crystal; space group; system; functional; remark; result
CsNiC₂N₂Br; I4/mmm; -; r2SCANh; -; computed Eg 2.87 eV
TaRuCoGa; F-43m; neutral Co on the Ga site, 32-atom host supercell, chemical potentials taken from the elemental phases; r2SCAN; doubtful; E_form 1.40 eV
Y₂NiIn; P4/mmm; (110) face, film 7.2 angstroms in thickness; r2SCAN; -; vacuum work function 3.44 eV
Ra₂CuPoO₆; Fm-3m; neutral O vacancy, 40-atom host supercell, chemical potentials taken from the elemental phases; HSE06; doubtful: it includes the strain energy of another functional's geometry; E_form -1.07 eV
YAgSe2; P212121; (001) surface, 6.8 Å film; PBEsol; -; electron affinity (EA) 4.07 eV
RhNi₃; P6₃/mmc; -; SevenNet-0 (machine-learned potential); -; mean atomic volume 11.8 Å³/atom
Mg₃ZnC₄N₈; R-3m; -; HSE06; -; "density 2.849 g/cm³; nearest-neighbor distance averaged over all atoms 1.464 angstrom; a 6.543 angstrom; unit cell dimension c 14.07 angstrom; Mg–neighbour distance averaged over the 6 closest atoms 2.198 angstrom; Zn–neighbour distance averaged over the 6 closest atoms 2.202 angstrom"
FePt4; I4/m; (100) surface, 9.2 Å film; r2SCAN; -; magnetic moment per atom 0.93 μ_B/atom
CdZnSSe; P-4m2; -; r2SCAN; -; "a 4.058 angstrom; unit cell dimension c 11.66 angstrom"
RhAg₈; I4/mmm; -; r2SCAN; -; formation energy per atom 0.08 eV per atom
Sr₂Rh₃Zn; R-3m; neutral Zn vacancy, 24-site supercell; PBEsol; -; density of states N(E) averaged over approximately EF ± 0.4 eV 0.990 states/eV per atom
Sr₂AuAl₇; P4mm; neutral Sr interstitial, 40-atom host supercell, chemical potentials taken from the elemental phases; PBEsol; -; E_form 3.37 eV